Computed values

At the HSE06 hybrid DFT level, YPt₂Pb (P6₃/mmc) (remark: doubtful: it includes the strain energy of another functional's geometry) shows an energy of formation of -1.0 eV/atom.

According to GGA-PBEsol, OsGa₂ (Fddd) has an energy of formation of -0.2 eV/atom.

According to GGA-PBEsol, Sc₂OsAu (P4/mmm) has an energy of formation of -0.7 eV/atom.

At the r2SCAN meta-GGA level, Hf3Nb2O10 (R-3m) shows an energy of formation of -3.3 eV/atom.

According to RPA@r2SCAN, Li₂CdPbO₄ (P2/m) has an energy of formation of -1.5 eV/atom.

At the GGA-PBEsol level, CaGeP2O8 (C2/c) shows an energy of formation of -2.4 eV/atom.

At the MS0 level, MgInH₅ (Immm) shows an energy of formation of 0.1 eV/atom.

According to MACE-MPA-0 (machine-learned potential), MgLa₂CoAg (P4/mmm) has an energy of formation of -0.1 eV/atom.